According to r2SCAN with spin–orbit coupling, LiMg<sub>6</sub>O<sub>8</sub>Sc in P4/mmm, No. 123 has a hole-band spin splitting of 0.00 meV, a valence-band spin-splitting coefficient α of 0.00 eV Å, a CB spin splitting of 0.00 meV and a conduction-band spin-splitting coefficient α of 0.00 eV Å.
According to r2SCAN with spin–orbit coupling, Pt<sub>5</sub>S<sub>6</sub>Tl<sub>2</sub> in P2<sub>1</sub>/c, No. 14 has a hole-band spin splitting of 0.00 meV, a valence-band spin-splitting coefficient α of 0.00 eV Å, a CB spin splitting of 0.00 meV and a conduction-band spin-splitting coefficient α of 0.00 eV Å.
According to r2SCAN with spin–orbit coupling, PaRb<sub>2</sub>Te<sub>4</sub>Tl in P2/m, No. 10 has a hole-band spin splitting of 0.00 meV, a valence-band spin-splitting coefficient α of 0.00 eV Å, a CB spin splitting of 0.00 meV and a conduction-band spin-splitting coefficient α of 0.00 eV Å.
According to r2SCAN with spin–orbit coupling, Br<sub>6</sub>Cs<sub>2</sub>Pb in Fm-3m, No. 225 has a hole-band spin splitting of 0.00 meV, a valence-band spin-splitting coefficient α of 0.00 eV Å, a CB spin splitting of 0.00 meV and a conduction-band spin-splitting coefficient α of 0.00 eV Å.
According to r2SCAN with spin–orbit coupling, Pb3ZrTi2O9 in Cm has a hole-band spin splitting of 12 meV, a valence-band spin-splitting coefficient α of 0.39 eV Å, a CB spin splitting of 0.00 meV and a conduction-band spin-splitting coefficient α of 0.06 eV Å.
At the r2SCAN with spin–orbit coupling level, AgAlGeSe<sub>4</sub> in I-4, No. 82 shows a hole-band spin splitting of 24 meV, a CB spin splitting of 2 meV and a conduction-band spin-splitting coefficient α of 0.08 eV Å.
According to r2SCAN with spin–orbit coupling, Rb4AsH in C2/c has a hole-band spin splitting of 0.00 meV, a valence-band spin-splitting coefficient α of 0.00 eV Å, a CB spin splitting of 0.00 meV and a conduction-band spin-splitting coefficient α of 0.00 eV Å.
According to r2SCAN with spin–orbit coupling, Ra4PbO5 in I4 has a hole-band spin splitting of 1 meV, a CB spin splitting of 3 meV and a conduction-band spin-splitting coefficient α of 0.08 eV Å.
At the r2SCAN with spin–orbit coupling level, BiCuS<sub>3</sub>Sr in Pnma, No. 62 shows a hole-band spin splitting of 0.00 meV, a valence-band spin-splitting coefficient α of 0.00 eV Å, a CB spin splitting of 0.00 meV and a conduction-band spin-splitting coefficient α of 0.00 eV Å.
According to r2SCAN with spin–orbit coupling, Se<sub>3</sub>Sn<sub>2</sub>Sr in Immm, No. 71 has a hole-band spin splitting of 0.00 meV, a valence-band spin-splitting coefficient α of 0.00 eV Å, a CB spin splitting of 0.00 meV and a conduction-band spin-splitting coefficient α of 0.00 eV Å.
At the r2SCAN with spin–orbit coupling level, Rb2Tl2S3 in C2/m shows a hole-band spin splitting of 0.00 meV, a valence-band spin-splitting coefficient α of 0.00 eV Å, a CB spin splitting of 0.00 meV and a conduction-band spin-splitting coefficient α of 0.00 eV Å.
At the r2SCAN with spin–orbit coupling level, Cs2PdI2Cl4 in I4/mmm shows a hole-band spin splitting of 0.00 meV, a valence-band spin-splitting coefficient α of 0.00 eV Å, a CB spin splitting of 0.00 meV and a conduction-band spin-splitting coefficient α of 0.00 eV Å.
At the r2SCAN with spin–orbit coupling level, CuInSeS in Cc shows a hole-band spin splitting of 11 meV, a valence-band spin-splitting coefficient α of 0.57 eV Å, a CB spin splitting of 6 meV and a conduction-band spin-splitting coefficient α of 0.62 eV Å.
According to r2SCAN with spin–orbit coupling, Se<sub>6</sub>SnTe<sub>2</sub> in C2/m, No. 12 has a hole-band spin splitting of 0.00 meV, a valence-band spin-splitting coefficient α of 0.00 eV Å, a CB spin splitting of 0.00 meV and a conduction-band spin-splitting coefficient α of 0.00 eV Å.
According to r2SCAN with spin–orbit coupling, C<sub>7</sub>H<sub>8</sub>O<sub>2</sub> in P2<sub>1</sub>/c, No. 14 has a hole-band spin splitting of 0.00 meV, a valence-band spin-splitting coefficient α of 0.00 eV Å, a CB spin splitting of 0.00 meV and a conduction-band spin-splitting coefficient α of 0.00 eV Å.
According to r2SCAN with spin–orbit coupling, BaFO<sub>2</sub>Sc in P4/mmm, No. 123 has a hole-band spin splitting of 0.00 meV, a valence-band spin-splitting coefficient α of 0.00 eV Å, a CB spin splitting of 0.00 meV and a conduction-band spin-splitting coefficient α of 0.00 eV Å.
At the r2SCAN with spin–orbit coupling level, Cl<sub>2</sub>PdTe in P-1, No. 2 shows a hole-band spin splitting of 0.00 meV, a valence-band spin-splitting coefficient α of 0.00 eV Å, a CB spin splitting of 0.00 meV and a conduction-band spin-splitting coefficient α of 0.00 eV Å.
According to r2SCAN with spin–orbit coupling, Sr4PbO6 in R-3c has a hole-band spin splitting of 0.00 meV, a valence-band spin-splitting coefficient α of 0.00 eV Å, a CB spin splitting of 0.00 meV and a conduction-band spin-splitting coefficient α of 0.00 eV Å.
According to r2SCAN with spin–orbit coupling, PdIBr in P21/c has a hole-band spin splitting of 0.00 meV, a valence-band spin-splitting coefficient α of 0.00 eV Å, a CB spin splitting of 0.00 meV and a conduction-band spin-splitting coefficient α of 0.00 eV Å.
According to r2SCAN with spin–orbit coupling, C16H8O3 in P-1 has a hole-band spin splitting of 0.00 meV, a valence-band spin-splitting coefficient α of 0.00 eV Å, a CB spin splitting of 0.00 meV and a conduction-band spin-splitting coefficient α of 0.00 eV Å.
At the r2SCAN with spin–orbit coupling level, ThH2Po in Pmmn shows a hole-band spin splitting of 0.00 meV, a valence-band spin-splitting coefficient α of 0.00 eV Å, a CB spin splitting of 0.00 meV and a conduction-band spin-splitting coefficient α of 0.00 eV Å.
At the r2SCAN with spin–orbit coupling level, MgO<sub>5</sub>Se<sub>2</sub> in Pbcn, No. 60 shows a hole-band spin splitting of 0.00 meV, a valence-band spin-splitting coefficient α of 0.00 eV Å, a CB spin splitting of 0.00 meV and a conduction-band spin-splitting coefficient α of 0.00 eV Å.
At the r2SCAN with spin–orbit coupling level, Cu<sub>3</sub>InS<sub>4</sub>Ti in P2<sub>1</sub>/m, No. 11 shows a hole-band spin splitting of 0.00 meV, a valence-band spin-splitting coefficient α of 0.00 eV Å, a CB spin splitting of 0.00 meV and a conduction-band spin-splitting coefficient α of 0.00 eV Å.
According to r2SCAN with spin–orbit coupling, B<sub>5</sub>F<sub>3</sub>O<sub>7</sub>Sr in Cmc2<sub>1</sub>, No. 36 has a hole-band spin splitting of 0.00 meV and a CB spin splitting of 0.00 meV.